Q: What does GGA-PBEsol give for GaAlSbAs in Pmm2, orthorhombic?
A: The strong-absorption onset (α = 10 μm⁻¹) is 1.640 eV, the reflectance at 589 nm is 40.56 %, the refractive index n (λ = 589 nm) is 4.212, the k at 589 nm is 1.086, the refractive index n (λ = 193 nm) is 0.839 and the k at 193 nm is 2.383.

Task: estimate the r²SCAN result for chalcopyrite silver gallium sulfide ((100) plane strained biaxially by +3.6%).
Answer: strong-absorption onset (α = 10 μm⁻¹) 2.812 eV, reflectance at 589 nm 22.30 %, refractive index n (λ = 589 nm) 2.780, refractive index n (λ = 193 nm) 2.468 and k at 193 nm 1.536
Experimentally, unstrained AgGaS2 (chalcopyrite, I-42d) has a refractive index of 2.32.

Q: What does HSE give for Ba2TeSe2 in I4/mmm?
A: The strong-absorption onset (α = 10 μm⁻¹) is 2.718 eV, the reflectance at 589 nm is 23.47 %, the refractive index n (λ = 589 nm) is 2.880, the k at 589 nm is 0.000, the refractive index n (λ = 193 nm) is 1.912 and the k at 193 nm is 1.519.

Q: What does HSE12s give for YO2 in C2/m?
A: The strong-absorption onset (α = 10 μm⁻¹) is 6.729 eV, the reflectance at 589 nm is 9.201 %, the refractive index n (λ = 589 nm) is 1.871, the k at 589 nm is 0.000, the refractive index n (λ = 193 nm) is 2.254 and the k at 193 nm is 0.003.

Task: estimate the PBEsol+D3(BJ) result for antifluorite magnesium germanide in Fm-3m, cubic.
Answer: strong-absorption onset (α = 10 μm⁻¹) 1.876 eV, reflectance at 589 nm 53.20 %, refractive index n (λ = 589 nm) 6.043, k at 589 nm 1.430, refractive index n (λ = 193 nm) 0.448 and k at 193 nm 2.135
Measurements on Mg2Ge (Fm-3m) find a refractive index of 3.9 (at 550 nm, approximate value).

Task: estimate the evGW0@PBEsol result for YSeH in P-6m2, hexagonal.
Answer: strong-absorption onset (α = 10 μm⁻¹) 4.104 eV, reflectance at 589 nm 22.10 %, refractive index n (λ = 589 nm) 2.774, k at 589 nm 0.000, refractive index n (λ = 193 nm) 2.828 and k at 193 nm 2.387

Q: What does evGW0@r²SCAN give for Mg2Ti2Ir2InAl in P-4m2, tetragonal ((001) in-plane biaxial strain of +1%, no out-of-plane cell relaxation)?
A: The strong-absorption onset (α = 10 μm⁻¹) is 1.698 eV, the reflectance at 589 nm is 56.71 %, the refractive index n (λ = 589 nm) is 6.180, the k at 589 nm is 2.355, the refractive index n (λ = 193 nm) is 1.503 and the k at 193 nm is 2.321.

Task: estimate the GGA-PBEsol result for Rb2AgBiF6 in Fm-3m (on the lattice of Rb2AgYF6).
Answer: strong-absorption onset (α = 10 μm⁻¹) 2.995 eV, reflectance at 589 nm 9.828 %, refractive index n (λ = 589 nm) 1.913, k at 589 nm 0.000, refractive index n (λ = 193 nm) 1.765 and k at 193 nm 0.412

Task: estimate the r²SCAN result for BaZnGeS4 in P21/m.
Answer: strong-absorption onset (α = 10 μm⁻¹) 3.522 eV, reflectance at 589 nm 17.62 %, refractive index n (λ = 589 nm) 2.447, k at 589 nm 0.000, refractive index n (λ = 193 nm) 2.328 and k at 193 nm 1.768

Task: estimate the mBEEF result for β-beryllium oxide ((100) in-plane biaxial strain of +3%, no out-of-plane cell relaxation).
Answer: strong-absorption onset (α = 10 μm⁻¹) 8.556 eV, reflectance at 589 nm 6.061 %, refractive index n (λ = 589 nm) 1.653, k at 589 nm 0.000, refractive index n (λ = 193 nm) 1.786 and k at 193 nm 0.000
Measurements on unstrained BeO (P63mc) find a refractive index of 1.718 (powder, fired at 1700 C).

Task: estimate the DD-r²SCANH result for Sr2SI2 in P-3m1.
Answer: strong-absorption onset (α = 10 μm⁻¹) 5.451 eV, reflectance at 589 nm 9.832 %, refractive index n (λ = 589 nm) 1.914, k at 589 nm 0.000, refractive index n (λ = 193 nm) 2.297 and k at 193 nm 0.547

Q: What does PBEsol0 give for RbLiGeF6 in P312, trigonal ((11-20) plane strained biaxially by +2%)?
A: The strong-absorption onset (α = 10 μm⁻¹) is 10.01 eV, the reflectance at 589 nm is 2.041 %, the refractive index n (λ = 589 nm) is 1.333, the k at 589 nm is 0.000, the refractive index n (λ = 193 nm) is 1.379 and the k at 193 nm is 0.000.

Task: estimate the r²SCAN result for Li2LaYS4 in I-4m2, tetragonal (cell parameters taken from Li2YLuS4).
Answer: strong-absorption onset (α = 10 μm⁻¹) 3.114 eV, reflectance at 589 nm 20.64 %, refractive index n (λ = 589 nm) 2.665, k at 589 nm 0.000, refractive index n (λ = 193 nm) 2.450 and k at 193 nm 1.314

Q: What does GGA-PBEsol give for FeCuAs2O6 in R3?
A: The strong-absorption onset (α = 10 μm⁻¹) is 0.414 eV, the reflectance at 589 nm is 31.03 %, the refractive index n (λ = 589 nm) is 1.877, the k at 589 nm is 1.615, the refractive index n (λ = 193 nm) is 1.845 and the k at 193 nm is 1.300.

Q: What does GGA-PBEsol give for CsICl6 in R-3 (-1.5% biaxial strain in the (0001) plane)?
A: The strong-absorption onset (α = 10 μm⁻¹) is 2.421 eV, the reflectance at 589 nm is 25.15 %, the refractive index n (λ = 589 nm) is 3.012, the k at 589 nm is 0.001, the refractive index n (λ = 193 nm) is 1.402 and the k at 193 nm is 0.000.

Q: What does TASK give for FrK2AgAu2Sb2 in C2/m?
A: The strong-absorption onset (α = 10 μm⁻¹) is 2.472 eV, the reflectance at 589 nm is 26.81 %, the refractive index n (λ = 589 nm) is 3.145, the k at 589 nm is 0.095, the refractive index n (λ = 193 nm) is 1.247 and the k at 193 nm is 1.252.

Q: What does HSEsol give for Rb2Ag2ZrSe4 in C222, orthorhombic (at 4 gigapascals)?
A: The strong-absorption onset (α = 10 μm⁻¹) is 3.281 eV, the reflectance at 589 nm is 19.09 %, the refractive index n (λ = 589 nm) is 2.552, the k at 589 nm is 0.000, the refractive index n (λ = 193 nm) is 1.982 and the k at 193 nm is 1.081.

Task: estimate the HSE result for CdHfF6 in P4/mmm, tetragonal (P4/mmm site ordering, fraction of unlike pairs = 33%).
Answer: strong-absorption onset (α = 10 μm⁻¹) 7.657 eV, reflectance at 589 nm 2.566 %, refractive index n (λ = 589 nm) 1.381, k at 589 nm 0.000, refractive index n (λ = 193 nm) 1.515 and k at 193 nm 0.022

Task: estimate the HLE17 result for NaGaTe2 in P-4m2, tetragonal ((001) in-plane biaxial strain of +1%, no out-of-plane cell relaxation).
Answer: strong-absorption onset (α = 10 μm⁻¹) 2.661 eV, reflectance at 589 nm 21.59 %, refractive index n (λ = 589 nm) 2.728, k at 589 nm 0.141, refractive index n (λ = 193 nm) 2.230 and k at 193 nm 1.566

Q: What does M06 give for CdPb3SSe3 in Amm2, orthorhombic (Amm2-ordered)?
A: The strong-absorption onset (α = 10 μm⁻¹) is 2.477 eV, the reflectance at 589 nm is 37.18 %, the refractive index n (λ = 589 nm) is 4.118, the k at 589 nm is 0.170, the refractive index n (λ = 193 nm) is 0.886 and the k at 193 nm is 2.059.

Q: What does HSE give for BaHfAs2O8 in P-3m1, trigonal (cell parameters taken from BaHfP2O8)?
A: The strong-absorption onset (α = 10 μm⁻¹) is 7.363 eV, the reflectance at 589 nm is 7.272 %, the refractive index n (λ = 589 nm) is 1.738, the k at 589 nm is 0.000, the refractive index n (λ = 193 nm) is 2.055 and the k at 193 nm is 0.005.

Task: estimate the MS1 result for Ca5B3O9F in Cm, monoclinic.
Answer: strong-absorption onset (α = 10 μm⁻¹) 6.913 eV, reflectance at 589 nm 6.511 %, refractive index n (λ = 589 nm) 1.685, k at 589 nm 0.000, refractive index n (λ = 193 nm) 2.057 and k at 193 nm 0.083

Task: estimate the r²SCAN+rVV10 result for AuZnI3 in C2/m, monoclinic (remark: doubtful: the cell's symmetry or starting geometry may have kept it from a lower structure).
Answer: strong-absorption onset (α = 10 μm⁻¹) 2.104 eV, reflectance at 589 nm 23.27 %, refractive index n (λ = 589 nm) 2.773, k at 589 nm 0.469, refractive index n (λ = 193 nm) 2.108 and k at 193 nm 1.481

Q: What does TASK give for 2H β-gallium selenide (uniaxial strain ∥ [0001]: +1%)?
A: The strong-absorption onset (α = 10 μm⁻¹) is 3.882 eV, the reflectance at 589 nm is 19.60 %, the refractive index n (λ = 589 nm) is 2.589, the k at 589 nm is 0.000, the refractive index n (λ = 193 nm) is 1.832 and the k at 193 nm is 1.853.
When unstrained GaSe (phase not stated) is measured, the refractive index is 2.94 (at 589 nm).